Computed values

Task: estimate the WC result for RbBiS2 in R-3m (remark: doubtful: it includes the strain energy of another functional's geometry).
Answer: ΔHf -0.82 eV per atom

Task: estimate the HSE result for the hafnium titanium nickel germanide Hf2TiNi4Ge4 in Immm, orthorhombic (+0.8% uniaxial strain parallel to [010]).
Answer: calculated Eg 0.00 eV

Task: estimate the r2SCAN+D3(BJ) result for CuAg2PCl6 in R3, rhombohedral.
Answer: ρ 2.820 g/cm³, mean nearest-neighbor separation 2.175 Å, lattice constant a 6.872 Å and average distance from the Cu site to its 3 nearest neighbors 2.202 Å

Task: estimate the LDA result for TeSe3O8 in Pm, monoclinic.
Answer: calculated Eg (direct) 3.417 eV

Q: What does PET-OMat-S (machine-learned potential) give for Ni5In2 intermetallic in Cccm, orthorhombic?
A: The mean atomic volume is 13.6 Å3/atom.

Q: What does LDA give for the aluminum indium nitride Al3In2N5 in Immm, orthorhombic (remark: doubtful: it includes the strain energy of another functional's geometry)?
A: The ΔHf is -0.96 eV per atom.

Task: estimate the r²SCAN result for orthorhombic Zr3N4.
Answer: ΔHf -1.81 eV per atom

Task: estimate the rev-vdW-DF2 result for the cadmium telluride CdTe in Pnma, orthorhombic.
Answer: Hill-averaged shear modulus GH 9.26 GPa, polycrystalline Young's modulus (Hill) 23.84 GPa, Voigt-Reuss-Hill Poisson ratio ν_VRH 0.286, polycrystalline P-wave velocity 2.289 km/s and polycrystalline shear wave velocity 1.252 km/s
Experiment gives CdTe (F-43m) a shear modulus of 14.2 GPa and a Young's modulus of 36.5 GPa. Experiment gives CdTe (zincblende, F-43m) a Poisson's ratio of 0.41, a longitudinal speed of sound of 3.4 km/s (300 K) and a transverse speed of sound of 1.7 km/s (300 K).